{"formula": "LuNiAl2", "sg": "Cmcm, no. 63", "xc": "r²SCAN+rVV10", "mean atomic volume [Å³ per atom]": 17}
{"formula": "Mg2C3 (magnesium sesquicarbide)", "sg": "C2/m, no. 12", "case": "(100) slab, t_film = 9.3 Å", "xc": "HSE06", "CBM depth below vacuum [eV]": 2.9}
{"formula": "BaAu2In", "sg": "R-3m, no. 166", "case": "lanthanum incorporated on the barium sublattice (La_Ba), 1 in every 8 substituted", "xc": "r²SCAN+D4", "substitution energy [eV]": 0.1}
{"formula": "BaRu2Ge2", "sg": "Fddd, no. 70", "xc": "PBEsol", "mean atomic volume [Å³ per atom]": 21}
{"formula": "MgZrPd2(110) surface", "sg": "P4/mmm, no. 123", "case": "t_film = 9.1 Å", "xc": "optB88-vdW", "DOS within ~0.2 eV of EF [states/eV per atom]": 0.635}
{"formula": "TaMn2Co3", "sg": "Cmmm, no. 65", "xc": "MACE-MPA-0 (machine-learned potential)", "minimum optical phonon frequency ω_min at the Γ point (imaginary modes negative) [cm-1]": 81.82}
{"formula": "Cd4Zn4S5Te3", "sg": "P3m1", "case": "neutral Te vacancy (next to 1 Cd and 3 Zn), 48-atom cell, from the pure elements", "xc": "r²SCAN+SOC", "remark": "doubtful: it includes the strain energy of another functional's geometry", "formation energy E_f [eV]": 3.2}
{"formula": "Y3Au2Zn3", "sg": "Cmcm", "case": "(010) surface, 10.3 Å film", "xc": "HSE06", "DOS within ~0.2 eV of EF [states/eV per atom]": 0.589}
{"formula": "zircon-type ScVO4", "sg": "I41/amd", "case": "Ta substituting for Sc, 1 in 6", "xc": "PBEsol", "remark": "doubtful", "substitution energy [eV]": 3.2}
{"formula": "AgP2VS6", "case": "neutral S vacancy (site 1 of 3) in a sheet, 20-atom cell", "xc": "PBEsol", "remark": "not the ground state", "height difference Δz between the highest and lowest atoms [angstrom]": 4.102, "displacement d_max of the most displaced host atom [angstrom]": 0.642}
{"formula": "Hf2RuRh(110) surface", "sg": "P4/mmm, no. 123", "case": "t_film = 6.8 Å", "xc": "r²SCAN", "DOS within ~0.2 eV of EF [states/eV per atom]": 0.545}
{"formula": "L12 AuCu3", "sg": "Pm-3m", "case": "In substituting for Au, 1 in 8", "xc": "r²SCAN+SOC", "remark": "doubtful", "substitution energy [eV]": 0.4}
{"formula": "AgF (silver fluoride)", "sg": "P63/mmc, no. 194", "case": "(10-10) slab, t_film = 10.6 Å", "xc": "r²SCAN+SOC", "remark": "doubtful", "workfunction [eV]": 5.3}
{"formula": "FeWO4Cl", "sg": "P4/nmm, no. 129", "case": "two-dimensional (2D) nanosheet, thickness of 2 layers", "xc": "r²SCAN+rVV10", "remark": "not the ground state", "CBM depth below vacuum [eV]": 6.6}
{"formula": "NbMo2Pt", "sg": "P42/mmc, no. 131", "case": "tantalum incorporated on the molybdenum sublattice (Ta_Mo), 1 in every 16 substituted", "xc": "r²SCAN", "DOS within ~0.4 eV of EF [states/eV per atom]": 1.024}
{"formula": "TiP2O6F2", "sg": "P-3, no. 147", "case": "silicon incorporated on the phosphorus sublattice (Si_P), 1 in every 6 substituted", "xc": "LDA", "remark": "doubtful: it includes the strain energy of another functional's geometry", "substitution energy [eV]": 0.9}
{"formula": "Ti2Co", "case": "film with its surfaces parallel to the (001) planes, roughly 10 Å in thickness, a {100} face of the cubic parent, outermost titanium substituted with vanadium", "xc": "r²SCAN", "workfunction [eV]": 3.9}
{"formula": "HfIrSn", "case": "(110) film, about 9 Å thick, with Co for the outermost Ir", "xc": "LDA", "workfunction [eV]": 4.1}
{"formula": "Ca2Cu4PtGe3", "sg": "C222, no. 21", "case": "arsenic incorporated on the germanium sublattice (As_Ge) (4-fold site), 1 in every 9 substituted", "xc": "HSE06", "DOS within ~0.4 eV of EF [states/eV per atom]": 0.314}
{"formula": "SrMg2Ag4", "case": "film with its surfaces parallel to the (100) planes, roughly 11 angstroms thick, using the ordered phase's crystallographic axes", "xc": "HSE06", "remark": "doubtful", "DOS within ~0.2 eV of EF [states/eV per atom]": 0.388}
{"formula": "Sn2GeSe3", "sg": "P3m1, no. 156", "case": "neutral selenium-site vacancy (V_Se) (site 3 of 3), vs. pure elements, 24 atoms/cell", "xc": "HSE06", "remark": "doubtful: it includes the strain energy of another functional's geometry", "formation energy E_f [eV]": 1.8}
{"formula": "TaMo10(100) surface", "sg": "C2/m, no. 12", "case": "t_film = 16.8 Å", "xc": "v2-sregTM", "calculated bandgap energy [eV]": 0.0}
{"formula": "Y2I3", "sg": "C2/m, no. 12", "case": "zirconium incorporated on the yttrium sublattice (Zr_Y) (9-fold site), 1 in every 12 substituted", "xc": "r²SCAN+D3(BJ)-ATM", "net spin magnetization integrated over the cell [μB]": 1, "largest local magnetic moment (spin contribution) [μB]": 0.942}
{"formula": "ScAu8Ga2(100) surface", "sg": "P-1, no. 2", "case": "t_film = 9.9 Å", "xc": "HSE06", "workfunction [eV]": 4.7}
{"formula": "Ti4Co7Ge6", "sg": "Im-3m, no. 229", "case": "zinc incorporated on the germanium sublattice (Zn_Ge), 1 in every 12 substituted", "xc": "HSE06", "substitution energy [eV]": 0.5}
{"formula": "CoRe2O8", "sg": "P-3m1, no. 164", "xc": "r²SCAN+rVV10", "mean atomic volume [Å³ per atom]": 15}
{"formula": "NbMoO4", "sg": "I-4m2, no. 119", "xc": "HSE12s+SOC", "DOS within ~0.2 eV of EF [states/eV per atom]": 0.211}
{"formula": "SmScSi(001) surface", "sg": "I4/mmm, no. 139", "case": "t_film = 7.8 Å", "xc": "HSE06", "calculated bandgap energy [eV]": 0.0}
{"formula": "LaN2(110) surface", "sg": "Fm-3m, no. 225", "case": "t_film = 4.1 Å", "xc": "LDA", "DOS within ~0.2 eV of EF [states/eV per atom]": 0.739}
{"formula": "Ga2Al2PSb3", "sg": "Cm, no. 8", "xc": "PBEsol", "mean atomic volume [Å³ per atom]": 27}
{"formula": "NbS2 (niobium disulfide)", "sg": "P-6m2, no. 187", "case": "phosphorus incorporated on the sulfur sublattice (P_S) (site 3 of 4), 1 in every 24 substituted", "xc": "rVV10", "DOS within ~0.4 eV of EF [states/eV per atom]": 0.729}
{"formula": "Sc6As4TeS", "sg": "C2/m, no. 12", "xc": "PBEsol", "calculated bandgap energy [eV]": 0.0}